With harmonic transition-state theory on r2SCAN+rVV10//rev-vdW-DF2, we obtain for the reaction SiH3CH3* → CH3* + SiH3* on Ni/Si-terminated NiSi(111) precovered with 1.9 (EtCp) per nm² (supercell area of 1.54 nm²) (remark: the same calculation in rev-vdW-DF2 missed its lab check on clean surfaces' barriers; only an estimate, as no saddle converged) a log₁₀ of the forward rate constant kf (s⁻¹) at 200 °C of 2.9, a log₁₀ of the forward rate constant kf (s⁻¹) at 300 °C of 4.4, a log₁₀ of the forward rate constant kf (s⁻¹) at 400 °C of 5.4, a log10 kb (s⁻¹ per site, unit coverages) at 300 °C of -6.6 and a decadic logarithm of the reactive sticking coefficient at 300 °C in the absence of blocking by the layer of -7.8.